{"compound": "AlCuTiZn", "space_group": "#216", "method": "r2SCAN", "density of states within about 0.2 eV of the Fermi level [states/eV per atom]": 0.464, "mean Fermi velocity [10⁵ m/s]": 3.789, "Drude plasma energy (mean over directions) [eV]": 3.990, "resistivity times mean free path, ρλ (mean over directions) [10⁻¹⁶ Ω m²]": 15.14}
{"compound": "AgCu4Sr", "space_group": "#216", "method": "PBEsol", "density of states within about 0.2 eV of the Fermi level [states/eV per atom]": 0.583, "shear modulus (Hill average) [GPa]": 27.84, "Young's modulus (Hill average) [GPa]": 75.92, "elastic constant C11 [GPa]": 128.5, "elastic constant C12 [GPa]": 74.75, "elastic constant C44 [GPa]": 28.49}
{"compound": "Al4HfTa", "space_group": "#216", "system": "in the unit cell of HfZrAl4", "method": "PBEsol", "density of states within about 0.2 eV of the Fermi level [states/eV per atom]": 0.493, "Drude plasma energy (mean over directions) [eV]": 4.053, "resistivity times mean free path, ρλ (mean over directions) [10⁻¹⁶ Ω m²]": 16.50}
{"compound": "ScZrRuZn", "space_group": "F-43m", "method": "revTPSS", "density of states within about 0.2 eV of the Fermi level [states/eV per atom]": 0.718}
{"compound": "Hf3SeTe5", "space_group": "#146", "method": "rMS-RPBEl", "density of states within about 0.2 eV of the Fermi level [states/eV per atom]": 0.178}
{"compound": "Nb2Ru", "space_group": "#164", "method": "optB88-vdW", "density of states within about 0.2 eV of the Fermi level [states/eV per atom]": 0.528}
{"compound": "ReRh2", "space_group": "Cmcm", "method": "HSE06", "density of states within about 0.2 eV of the Fermi level [states/eV per atom]": 0.450}
{"compound": "BaInMgPt2", "space_group": "#119", "method": "TM", "density of states within about 0.2 eV of the Fermi level [states/eV per atom]": 0.478}
{"compound": "AuHf2Ta", "space_group": "#123", "method": "r2SCAN", "density of states within about 0.2 eV of the Fermi level [states/eV per atom]": 0.824, "mean Fermi velocity [10⁵ m/s]": 4.236, "Drude plasma energy (mean over directions) [eV]": 4.917, "Drude plasma energy (in the basal plane) [eV]": 5.433, "Drude plasma energy (along c) [eV]": 3.672, "resistivity times mean free path, ρλ (along c) [10⁻¹⁶ Ω m²]": 15.64}
{"compound": "HfRuSn", "space_group": "#216", "method": "SCAN", "density of states within about 0.2 eV of the Fermi level [states/eV per atom]": 1.322, "mean Fermi velocity [10⁵ m/s]": 3.166}
{"compound": "Ti4GaB2S", "space_group": "P-6m2", "method": "TM", "density of states within about 0.2 eV of the Fermi level [states/eV per atom]": 0.503}
{"compound": "Sc3InO", "space_group": "Pm-3m", "method": "r2SCAN+rVV10", "density of states within about 0.2 eV of the Fermi level [states/eV per atom]": 0.640, "Drude plasma energy (mean over directions) [eV]": 3.465, "resistivity times mean free path, ρλ (mean over directions) [10⁻¹⁶ Ω m²]": 14.76}
{"compound": "Mo3N", "space_group": "#187", "method": "rMS-RPBEl", "density of states within about 0.2 eV of the Fermi level [states/eV per atom]": 1.125, "mean Fermi velocity [10⁵ m/s]": 2.920}
{"compound": "S5Ta2TeW", "space_group": "#156", "method": "r2SCAN+D3(BJ)+SOC", "density of states within about 0.2 eV of the Fermi level [states/eV per atom]": 0.616}
{"compound": "Ni5Ge", "space_group": "C2/m", "method": "PBEsol", "density of states within about 0.2 eV of the Fermi level [states/eV per atom]": 1.315, "spin polarisation near the Fermi level [%]": -22.02, "shear modulus (Hill average) [GPa]": 76.33, "Young's modulus (Hill average) [GPa]": 205.5, "largest spin moment on one atom [μB]": 0.172, "Poisson's ratio (Hill average)": 0.346}
{"compound": "GeRuTi", "space_group": "#187", "method": "r2SCAN", "density of states within about 0.2 eV of the Fermi level [states/eV per atom]": 0.788, "mean Fermi velocity [10⁵ m/s]": 3.681, "Drude plasma energy (mean over directions) [eV]": 4.851, "Drude plasma energy (in the basal plane) [eV]": 5.001, "Drude plasma energy (along c) [eV]": 4.538, "resistivity times mean free path, ρλ (mean over directions) [10⁻¹⁶ Ω m²]": 9.455}